First-principles data

Within r2SCAN meta-GGA, In3GaTe2S2 [Pm] (remark: doubtful: it includes the strain energy of another functional's geometry) is found to have a mixing energy relative to Ga₂TeS and In₂TeS in the R3m structure of 36.45 meV/atom.